Computed values

crystal & system & theory & remark & result \\
\hline
wurtzite aluminum nitride & defect pair of scandium at the aluminum position and a nitrogen self-interstitial (Sc_Al–Nᵢ), charge -1, atom: N with 1 N at 1.49 Å, 2 Al at 1.76 to 1.88 Å and 1 Sc at 2.05 Å, part of the defect & HSE06 ΔSCF on r2SCAN geometries & such values missed their lab check & EB(N 1s) − EB(N 1s, perfect crystal) -0.79 eV \\
bare β-Si3N4(10-10) & N atom (bonded to 2 C and Hf; one of 2 alike) of intact adsorbed Hf(NMe2)4, coverage 0.76 per nm² & HSE06 ΔSCF on r2SCAN+rVV10 geometries & not checked against measurements; at best metastable, as a reacted form is lower; a bond of the surface opens & N 1s core-level shift with respect to N bound to 2 C and Hf in gas-phase Hf(NMe2)4 1.56 eV \\
dehydrated a-SiO₂ (strained, exposed Si sites, 1.4 free OH nm⁻²) & N atom (bonded to 2 C and Si) of intact adsorbed SiH2(NEt2)2, surface coverage 0.69 nm⁻² & r2SCAN ΔSCF on r2SCAN+rVV10 geometries & not checked against measurements; one small patch, and a learned potential made the glass; the surface is metastable, as it has a lower form; at best metastable, as a reacted form is lower & ΔEB(N 1s) vs. N bonded to 2 C and Si in gas-phase SiH2(NEt2)2 1.13 eV; initial-state part of the N 1s shift (relative to N bonded to 2 C and Si in gaseous SiH2(NEt2)2) 1.77 eV; final-state (screening) part of the N 1s shift (relative to N bonded to 2 C and Si in gaseous SiH2(NEt2)2) -0.64 eV \\
amorphous HfO2 with 6.7 OH per nm² & N atom (in a molecule with no bond to the surface; bonded to H and 2 Si; accepting an H bond from O, donating an H bond to O) of intact adsorbed SiMe3(NHSiMe3), coverage 0.84 per nm² & r2SCAN ΔSCF on r2SCAN+rVV10 geometries & not checked against measurements; one small patch, and a learned potential made the glass & ΔEB(N 1s) vs. gas-phase SiMe3(NHSiMe3) N bonded to H and 2 Si -0.52 eV; initial-state part of the N 1s shift (relative to N bonded to H and 2 Si in gaseous SiMe3(NHSiMe3)) 0.56 eV; final-state (screening) part of the N 1s shift (relative to N bonded to H and 2 Si in gaseous SiMe3(NHSiMe3)) -1.08 eV \\